Simulation summary

Task: estimate the HSE06 result for Na$_2$ThAs$_2$ (P$\bar{3}$m1).
Answer: K$_0$ 46 GPa

Task: estimate the PBEsol result for B$_2$PAs (P3m1) (-2.4% biaxial strain in the (0001) plane).
Answer: E(ε) − E(0) 20.55 meV atom⁻¹ and mean in-plane stress σ$_∥$ (positive = tensile) -11.34 GPa